Calculated properties

DFT (r2SCAN) run on YMgAuO3 (R-3m) finished: energy above competing phases = 84 meV/atom
r²SCAN0 run on Ca11La3Sm2O14 (P4mm) finished: energy above competing phases = 43 meV/atom